Simulation summary

With r2SCAN+rVV10//rev-vdW-DF2, we obtain for the reaction Rh(acac)3* → Rh(acac)2* + acac* on Rh(211) precovered with 0.6 CH3 per nm² (1.78 nm² cell, acac: acetylacetonate) (remark: the same calculation in rev-vdW-DF2 missed its lab check on clean surfaces' barriers; the energy of spin polarization is rev-vdW-DF2's; DFT didn't follow the whole path; the slab's lower magnetic state isn't used; the clean surface's value is doubtful) a TS energy shift, covered minus clean surface, gas-referenced of 0.01 eV.

Calculations on the reaction Ru(acac)3* → Ru(acac)2* + acac* on Ru(10-15) precovered with 5.9 NH per nm² (1.69 nm² cell, acac: acetylacetonate) with r2SCAN+rVV10//rev-vdW-DF2 (remark: the same calculation in rev-vdW-DF2 missed its lab check on clean surfaces' barriers; the layer rearranges into a higher form than its reference, and a lower one may exist; the search may have missed a lower arrangement of the layer; the clean surface was searched harder than the layer) yield a TS energy shift, covered minus clean surface, gas-referenced of 3.00 eV.